GaInO3 [R-3], (0001) face, 18.8 Å thick film | DFT (PBEsol) | surface energy: 1.19 J/m2
chromatite (calcium chromate), (1 1 0) face, 13.0 Å thick film | PET-OMat-S (machine-learned potential) | surface energy: 0.41 J/m2
indium antimonide-I, (1 1 0) face, 9.2 Å thick film | DFT (PBE) (remark: doubtful: it includes the strain energy of another functional's geometry) | surface energy: 0.34 J/m2
GaAlNP [P3m1], (11-20) surface, 7.0 Å film | PET-MAD-S 1.6 (machine-learned potential) | surface energy: 0.46 J/m2
Au2BiIn [P-6m2], (11-20) face, 8.8 Å thick film | DFT (PBEsol) | surface energy: 0.70 J/m2
InAlN2 [P3m1], (11-20) surface, 5.0 Å film | r2SCAN meta-GGA (remark: doubtful: it includes the strain energy of another functional's geometry) | surface energy: 1.71 J/m2
δ-WN [P-6m2], (11-20) surface, 8.6 Å film | DFT (PBE) | surface energy: 1.69 J/m2
AlB2N3 [Cm], (010) surface, 6.6 Å film | PET-MAD-S 1.6 (machine-learned potential) | surface energy: 1.59 J/m2
germanium diselenide [Fdd2], (0 1 0) face, 22.1 Å thick film | PW91 (remark: doubtful: it includes the strain energy of another functional's geometry) | surface energy: 0.18 J/m2
Be3MgO4 [P3m1], (11-20) face, 4.3 Å thick film | DFT (PBE) | surface energy: 0.84 J/m2
rock-salt tin selenide, (0 0 1) face, 9.0 Å thick film | MACE-MPA-0 (machine-learned potential) | surface energy: 0.24 J/m2
Ta2Nb2BC [P-3m1], (10-10) surface, 10.8 Å film | rev-vdW-DF2 (remark: doubtful: it includes the strain energy of another functional's geometry) | surface energy: 3.44 J/m2
ε-Ag3Sn [Pmmn], (100) surface, 9.5 Å film | AM05 (remark: doubtful: it includes the strain energy of another functional's geometry) | surface energy: 0.80 J/m2
MnP-type palladium monosilicide [Pnma], (1 0 0) face, 8.3 Å thick film | DFT (PBE) (remark: doubtful: it includes the strain energy of another functional's geometry) | surface energy: 1.47 J/m2
MnBi [P63/mmc], (10-10) surface, 14.6 Å film | PET-OMat-S (machine-learned potential) | surface energy: 0.64 J/m2
omega-phase titanium, (11-20) face, 4.6 Å thick film | PET-MAD-S 1.6 (machine-learned potential) | surface energy: 2.14 J/m2; vs expt.: Ti (phase not stated): mean surface energy = 1.69 J/m² (at the melting point)
stishovite (silica) [P42/mnm], (1 1 0) face, 5.9 Å thick film | PET-OMat-S (machine-learned potential) | surface energy: 0.81 J/m2; vs expt.: SiO2 (phase not stated): mean surface energy = 0.287 J/m² (surface free energy in vacuo)
GeO4Si [Pmn21], (1 0 0) face, 4.2 Å thick film | optB88-vdW (remark: doubtful: it includes the strain energy of another functional's geometry) | surface energy: 2.39 J/m2
orthorhombic zirconium ruthenium phosphide, (0 0 1) face, 14.6 Å thick film | DFT (PBEsol) | surface energy: 2.63 J/m2
InGaBi2 [P3m1], (11-20) surface, 6.9 Å film | MACE-MPA-0 (machine-learned potential) | surface energy: 0.21 J/m2
alpha-alumina [R-3c], (10-11) face, 4.0 Å thick film | SevenNet-l3i5 (machine-learned potential) | surface energy: 1.88 J/m2; vs expt.: Al2O3 (R-3c): mean surface energy = 1 J/m² (from equilibrium with liquid nickel, sessile drop)
NiB [Cmcm], (001) surface, 10.4 Å film | DFT (PBE) | surface energy: 2.50 J/m2
TaWN2 [P3m1], (11-20) surface, 7.6 Å film | DFT (PBEsol) (remark: doubtful: the cells may differ in a second way, such as a distortion that only some of them made, so their differences needn't come from the stated change) | surface energy: 1.51 J/m2
GaMn3 [P63/mmc], (0001) face, 6.1 Å thick film | SevenNet-0 (machine-learned potential) | surface energy: 1.79 J/m2